First-principles data

Crystal  System  Functional  Remark  Thermochemical reaction threshold ΔE(0 K) [eV]
SnH3⁻ channel of dissociative electron attachment to gaseous SnH3(hmds), with loss of neutral hmds  hmds: bis(trimethylsilyl)amido  B2GP-PLYP-D3(BJ)//ωB97X-D3(BJ)  not checked against measurements  1.75
gas-phase ion-pair formation e⁻ + BH(iPr)2 → B(iPr)2⁺ + H⁻ + e⁻  -  B2GP-PLYP-D3(BJ)//ωB97X-D3(BJ)  not checked against measurements  9.49
the gas-phase dissociative electron attachment e⁻ + LaCl2(NHtBu) → LaCl(NHtBu)⁻ (rearranged) + Cl  -  ωB97M-V//ωB97X-D3(BJ)  not checked against measurements  4.52
gas-phase dissociative ionization e⁻ + Ta(NMe2) → Ta + NMe2⁺ (rearranged) + 2 e⁻  -  ωB97M-V//ωB97X-D3(BJ)  not checked against measurements; an atom's spin-orbit lowering may be too small  9.16
gas-phase dissociative ionization e⁻ + CoCp(CO)(SMe2) → CoCp(SMe2)⁺ + CO + 2 e⁻  -  PBE0-D3(BJ)//ωB97X-D3(BJ)  not checked against measurements; a ground state's spin is unsure  7.07
gas-phase dissociative ionization e⁻ + CoFCl(tmeda) → CoFCl + tmeda⁺ + 2 e⁻  tmeda: tetramethylethylenediamine  PBE0-D3(BJ)//ωB97X-D3(BJ)  not checked against measurements  9.03
the gas-phase ion-pair formation e⁻ + CoCp(C2Me2)(CO) → CoCp(C2Me2)⁻ + CO⁺ + e⁻  C2Me2: 2-butyne  ωB97M-V//ωB97X-D3(BJ)  not checked against measurements; the double hybrid and the other functionals disagree  14.15
ion-pair process e⁻ + Cr(CO)4(N2) → [Cr(CO)3(N2)]⁻ + [CO]⁺ + e⁻ (gas phase)  -  r2SCAN-D4//ωB97X-D3(BJ)  not checked against measurements; the double hybrid and the other functionals disagree  13.72
the gas-phase dissociative ionization e⁻ + ScCl2(SMe) → ScCl2 + SMe⁺ (rearranged) + 2 e⁻  -  ωB97M-V//ωB97X-D3(BJ)  not checked against measurements; unsure, as CCSD(T) disagrees  11.46
gas-phase ion-pair formation e⁻ + V(iPr)Cl3 → V(iPr)Cl2⁺ + Cl⁻ + e⁻  -  CCSD(T)//ωB97X-D3(BJ)  not checked against measurements; some of this molecule's thresholds have a large triples correction  7.87
gas-phase dissociative electron attachment e⁻ + NbCl5(NMe3) → NbCl4(NMe3) + Cl⁻  -  B2GP-PLYP-D3(BJ)//ωB97X-D3(BJ)  not checked against measurements  -0.64
ion-pair process e⁻ + W(CO)4 → [W(CO)3]⁻ + [CO]⁺ + e⁻ (gas phase)  -  CCSD(T)//ωB97X-D3(BJ)  not checked against measurements  13.89
gas-phase ion-pair formation e⁻ + ZrCl(NMe2) → ZrCl⁻ + NMe2⁺ (rearranged) + e⁻  -  PBE0-D3(BJ)//ωB97X-D3(BJ)  not checked against measurements; a ground state's spin is unsure  8.85
gas-phase dissociative ionization e⁻ + NiH(iPr-amd) → NiH + iPr-amd⁺ (rearranged) + 2 e⁻  iPr-amd: N,N'-diisopropylacetamidinato  ωB97M-V//ωB97X-D3(BJ)  not checked against measurements  8.46
gas-phase dissociative ionization of W(CO)4(py) forming the W(CO)4⁺ ion and neutral pyridine plus 2 e⁻  py: pyridine  B2GP-PLYP-D3(BJ)//ωB97X-D3(BJ)  not checked against measurements  10.26
gas-phase dissociative electron attachment e⁻ + Pt(CO)3(PMe3) → Pt(CO)2(PMe3)⁻ + CO  -  B2GP-PLYP-D3(BJ)//ωB97X-D3(BJ)  not checked against measurements  0.29